DFT results

r-TiAl2, Zr_{Ti} defect, 1 in every 8 substituted
functional: PET-OMat-S (machine-learned potential)
substitution energy: -0.08 eV

D0a MoNi3(001) slab, film thickness 8.8 Å
functional: AM05
E_vac − E_F: 4.12 eV

Cs2CrF6 (cesium chromium fluoride), slab cut parallel to the (110) plane, ≈13-Å-thick layer
functional: PBEsol
magnetization M: 0.22 Bohr magnetons per atom

Ti6In2N [P4/mmm], Sn substituting for Ti (14-fold site), 8.33% Sn
functional: r2SCAN
lattice parameter c: 8.125 angstrom
mean dopant–neighbour distance over the 2 closest atoms: 2.381 angstrom
ΔV_atom/V_atom: 3.879 %

orthorhombic Bi1 In2 O8 Sb1 [Immm]
functional: rSCAN
remark: doubtful: it includes the strain energy of another functional's geometry
E_form: -1.56 eV/atom

trigonal BaCu2Se2 (barium copper selenide) [P-3m1], (11-20) surface, film thickness 10.4 Å
functional: PBEsol+D3
VBM depth below vacuum: 3.37 eV

orthorhombic Au8CuIn2 intermetallic [Immm]
functional: r2SCAN
unit cell dimension a: 3.916 angstrom
b: 8.492 angstrom
lattice parameter c: 12.19 angstrom

hexagonal Mg2RhSi (magnesium rhodium silicide) [P63/mmc], (10-10) surface, film thickness 3.6 Å
functional: r2SCAN
remark: doubtful
mean density of states in a window of roughly ±0.2 eV centred on E_F: 0.319 states/eV per atom